DFT results

- Ca9Bi3N2 in P-3m1, neutral Ca vacancy (13-fold site), 28-atom cell, from the pure elements: BLYP (remark: doubtful: it includes the strain energy of another functional's geometry) formation energy 0.08 eV
- beta-molybdenum monoboride in No. 63, (100) face, 7.8 Å thick film: PBEsol surface energy 4.10 J/m²